Simulation summary

monoclinic F8Ge2Si (space group C2/m)
functional: r²SCAN+rVV10
effective mass of electrons in the layer plane: 3.6 mₑ
electron DOS mass m_de: 5.0 mₑ
300 K effective density of conduction-band states N_C: 2.8e+20 per cm³
energy separation between the two lowest conduction bands: 0.56 eV
valence-band hole effective mass: 3.4 mₑ
m_h* (∥ layers): 3.8 mₑ

orthorhombic MoSe4W (space group Cmm2)
functional: r²SCAN+rVV10
effective mass of electrons in the layer plane: 0.82 mₑ
electron DOS mass m_de: 1.3 mₑ
300 K effective density of conduction-band states N_C: 3.6e+19 per cm³
energy separation between the two lowest conduction bands: 0.03 eV
valence-band hole effective mass: 0.97 mₑ
m_h* (∥ layers): 0.96 mₑ

monoclinic Br4OPbV (space group C2)
functional: r²SCAN+U+rVV10
effective mass of electrons in the layer plane: 2.7 mₑ
electron DOS mass m_de: 8.4 mₑ
300 K effective density of conduction-band states N_C: 6.1e+20 per cm³
energy of the next same-spin conduction band above the lowest conduction band: 0.02 eV
valence-band hole effective mass: 3.4 mₑ
m_h* (∥ layers): 4.0 mₑ

monoclinic Cl7STa3 (space group Cm)
functional: r²SCAN+rVV10
effective mass of electrons in the layer plane: 3.9 mₑ
electron DOS mass m_de: 3.5 mₑ
300 K effective density of conduction-band states N_C: 1.7e+20 per cm³
energy separation between the two lowest conduction bands: 0.96 eV
valence-band hole effective mass: 8.1 mₑ
m_h* (∥ layers): 6.5 mₑ

monoclinic BiO3Tl3 (space group P2_1/m)
functional: r²SCAN+rVV10
effective mass of electrons in the layer plane: 0.25 mₑ
electron DOS mass m_de: 0.49 mₑ
300 K effective density of conduction-band states N_C: 8.6e+18 per cm³
energy separation between the two lowest conduction bands: 0.00 eV
valence-band hole effective mass: 1.3 mₑ
m_h* (∥ layers): 1.1 mₑ

triclinic Au2CuF8 (space group P-1)
functional: r²SCAN+rVV10
effective mass of electrons in the layer plane: 2.6 mₑ
electron DOS mass m_de: 3.6 mₑ
300 K effective density of conduction-band states N_C: 1.7e+20 per cm³
energy of the next same-spin conduction band above the lowest conduction band: 0.62 eV
energy of the opposite-spin conduction band minimum above the CBM: 0.62 eV
valence-band hole effective mass: 4.7 mₑ

PaHfSe4 (space group C2/m)
functional: r²SCAN+rVV10
effective mass of electrons in the layer plane: 0.67 mₑ
electron DOS mass m_de: 2.3 mₑ
300 K effective density of conduction-band states N_C: 8.7e+19 per cm³
energy of the next same-spin conduction band above the lowest conduction band: 0.12 eV
valence-band hole effective mass: 27 mₑ
m_h* (∥ layers): 19 mₑ

monoclinic CaC8O4F4·4H2O (space group P2_1/m)
functional: r²SCAN+rVV10
effective mass of electrons in the layer plane: 4.8 mₑ
electron DOS mass m_de: 8.0 mₑ
300 K effective density of conduction-band states N_C: 5.6e+20 per cm³
energy separation between the two lowest conduction bands: 0.00 eV
valence-band hole effective mass: 15 mₑ
m_h* (∥ layers): 12 mₑ